Calculated properties

| Formula | Space group | Case | Method | Result |
|---|---|---|---|---|
| Ta<sub>4</sub>Sr<sub>2</sub>CaBa<sub>5</sub>O<sub>18</sub> | P-6, no. 174 | - | GGA-PBEsol | highest zone-center phonon frequency of the computed cell 806.0 cm⁻¹ |
| GaIn<sub>3</sub>Se<sub>4</sub> | R3m, no. 160 | +0.8% axial strain in the [11-20] direction | LDA | calculated band-gap energy 0.16 eV |
| CdBe<sub>2</sub>Se<sub>3</sub> | Cc, no. 9 | - | OFR2 | hole eff. mass (directional harmonic avg.) 0.446 m0 |
| CdVAlO4 | Imma | - | HISS | net magnetic moment μ 0.29 Bohr magnetons per atom |
| HgMg<sub>6</sub>Se<sub>3</sub>Te<sub>4</sub> | R3m, no. 160 | - | LDA | calculated band-gap energy 0.71 eV |
| HgPdZr<sub>4</sub> | P4/mmm, no. 123 | - | r2SCAN+rVV10 | ΔE<sub>f</sub> -0.37 eV per atom |
| HfV3O8 | Immm | - | SevenNet-0 (machine-learned potential) | volume per atom 11.0 Å3/atom |
| AlHg<sub>2</sub>CuS<sub>4</sub> | I-4, no. 82 | - | AM05 | calculated band-gap energy 0.19 eV |